Task: estimate the GAM result for Sr4Te3 [R-3m].
Answer: lowest zone-center optical phonon frequency (negative if imaginary) 37.79 cm-1

Q: What does PET-OMat-S (machine-learned potential) give for MgCd3S2Se2 [R3m, #160]?
A: The lowest zone-center optical phonon frequency (negative if imaginary) is 30.96 cm-1.

Q: What does SevenNet-0+D3(BJ) (machine-learned potential) give for C26H17F2NO4 [P-1, #2] (remark: doubtful: the cell isn't fully relaxed)?
A: The lowest zone-center optical phonon frequency (negative if imaginary) is 32.78 cm-1.

Q: What does MACE-MPA-0 (machine-learned potential) give for TcPt3O6 [Cmmm, #65]?
A: The lowest zone-center optical phonon frequency (negative if imaginary) is 28.34 cm-1.

Q: What does rVV10 give for C18H12Br4 [P-1] (at 8 GPa)?
A: The lowest zone-center optical phonon frequency (negative if imaginary) is 64.90 cm-1.

Q: What does MACE-MPA-0 (machine-learned potential) give for Ag5Al7 [Amm2, #38]?
A: The lowest zone-center optical phonon frequency (negative if imaginary) is 57.42 cm-1.

Task: estimate the PET-OMAD-S (machine-learned potential) result for BaCa3Mg4Bi4H4 [I4mm, #107].
Answer: lowest zone-center optical phonon frequency (negative if imaginary) 46.75 cm-1

Q: What does PET-OMat-S (machine-learned potential) give for Pd7Sb [Fm-3m, #225]?
A: The lowest zone-center optical phonon frequency (negative if imaginary) is 34.02 cm-1.

Q: What does SevenNet-0 (machine-learned potential) give for LiBa2RuO6 [Fm-3m]?
A: The lowest zone-center optical phonon frequency (negative if imaginary) is 107.6 cm-1.

Task: estimate the SevenNet-l3i5 (machine-learned potential) result for Pb5ZnS3Te3 [P3m1, #156].
Answer: lowest zone-center optical phonon frequency (negative if imaginary) -45.91 cm-1

Task: estimate the HSE06 hybrid DFT result for Mg6TiO8 [Fm-3m, #225].
Answer: lowest zone-center optical phonon frequency (negative if imaginary) 191.9 cm-1

Task: estimate the HSE06 hybrid DFT result for Zr3TiBi4 [P3m1, #156].
Answer: lowest zone-center optical phonon frequency (negative if imaginary) 66.74 cm-1

Q: What does SOGGA give for Cs2MgGe [Cmcm, #63]?
A: The lowest zone-center optical phonon frequency (negative if imaginary) is 35.76 cm-1.

Q: What does DFT (PBEsol) give for PbTeWO6 [P3, #143]?
A: The lowest zone-center optical phonon frequency (negative if imaginary) is 70.18 cm-1, the relative permittivity εr (electronic contribution, averaged over directions) is 5.596, the orientationally averaged refractive index in the long-wavelength limit is 2.365 and the ne − no is -0.422.

Q: What does SevenNet-l3i5 (machine-learned potential) give for CrPd12Sn3 [P4/mmm]?
A: The lowest zone-center optical phonon frequency (negative if imaginary) is 46.73 cm-1.

Task: estimate the MACE-MPA-0 (machine-learned potential) result for Co4Ga3Sn [R-3m, #166].
Answer: lowest zone-center optical phonon frequency (negative if imaginary) 93.68 cm-1